compound, case, functional, remark, surface excess stress parallel to the cell edge of length 7.14 Å (positive values indicate tension) [N/m]
"free-standing Hf0.5Zr0.5O2 slab (parent phase: polar orthorhombic Pca21, orientation: (111), cation layers: 3)", "c-axis polarization, alternating hafnium and zirconium planes, uptake of 4 H2O per face, negative face gaining 1 H⁺ from the positive face, both per 45 Å² cell", r2SCAN+rVV10, not checked against measurements, 0.78